Q: What does LAK on r²SCAN geometries give for an In atom (neighbours O at 2.05, 2.19, 2.20, 2.20, 2.29 and 2.31 Å; nearest metal Zn at 2.96 Å; 3.79 Å from the defect) at an O vacancy (charge +1; the missing O was bonded to 2 Ga and 2 Zn; nearest metals Zn at 1.6 Å, Ga at 1.8 Å, Ga at 2.3 Å, Zn at 2.4 Å and Ga at 3.4 Å) in a-In–Ga–Zn–O with cation ratio In:Ga:Zn = 1:3:2 (remark: not checked against measurements; a learned potential made the glass; the isotropic part lacks core polarization; this form is never the stable one in HSE06)?
A: The ¹¹⁵In Fermi contact hyperfine coupling is 37.0 MHz, the principal hyperfine parameter A$_{ii}$ of ¹¹⁵In (smallest in magnitude) is 36.2 MHz, the intermediate-magnitude principal value of the ¹¹⁵In hyperfine tensor is 36.2 MHz and the ¹¹⁵In HFCC (largest-magnitude principal component) is 38.4 MHz.

Task: estimate the ωB97M-V//ωB97X-D3(BJ) result for the Cl⁻ + SiH$_{3}$⁺ ion-pair channel of gas-phase SiH$_{3}$Cl under electron impact (remark: not checked against measurements).
Answer: thermochemical threshold at 0 K 9.09 eV